When adsorbed H on the stepped (211) face of Rh (most favorable site, 1.4 H atoms nm⁻²) is calculated with rev-vdW-DF2, the h_H above the clean-surface top atomic plane is 1.07 Å, the nearest-neighbor H–Rh distance is 1.76 Å and the H Bader charge is -0.16 e.
We ran rev-vdW-DF2 on subsurface interstitial H under the Al/Ru-terminated RuAl(110) surface (1.3 H atoms/nm², most stable site 2.15 to 4.3 Å deep) and found that its h_H above the clean-surface top atomic plane is -3.59 Å, its nearest-neighbor H–Ru distance is 1.68 Å, its nearest-neighbor H–Al distance is 1.84 Å and its H Bader charge is -0.50 e.
We ran rev-vdW-DF2 on the transition state for diffusion of H into the Al-terminated Al3Ti(110) surface (the most weakly bound atom of an adsorbed layer of 10.0 H atoms/nm² (7 per cell), with the others left on the surface, between its most stable site on the surface and that up to 2.15 Å deep) and found that its h_H above the clean-surface top atomic plane is -0.43 Å, its nearest-neighbor H–Al distance is 1.72 Å, its nearest-neighbor H–Ti distance is 1.75 Å, its H–H separation to the closest hydrogen atom is 2.10 Å, its distance from H to its nearest H neighbor in the adlayer is 2.10 Å and its H Bader charge is -0.86 e.
We ran rev-vdW-DF2 on subsurface interstitial H under the Pt(111) surface (the most weakly bound atom of an adsorbed layer of 10.6 H atoms/nm² (5 per cell), with the others left on the surface, most stable site 2.15 to 4.3 Å deep) and found that its h_H above the clean-surface top atomic plane is -2.84 Å, its nearest-neighbor H–Pt distance is 1.81 Å, its distance from H to its nearest H neighbor in the adlayer is 3.86 Å and its H Bader charge is -0.01 e.
When subsurface interstitial H under the ferromagnetic Ni(111) surface (H coverage 10.5 atoms/nm² (5 per cell), most weakly bound atom at its most stable site 2.15–4.3 Å below the surface, the rest staying adsorbed) is calculated with rev-vdW-DF2, the h_H above the clean-surface top atomic plane is -2.99 Å, the nearest-neighbor H–Ni distance is 1.78 Å, the distance from H to its nearest H neighbor in the adlayer is 4.20 Å, the H Bader charge is -0.17 e and the Δm$_{tot}$ of the slab is -2.4 μB.